## SOCl2(ads) on clean Ir(111), coverage 0.98 per nm², reacted: split into SO (on Ir) and 2 × Cl (on Ir), 2 S-Cl bonds opened
r²SCAN+rVV10 results
non-local van der Waals contribution to the adsorption energy: -0.68 eV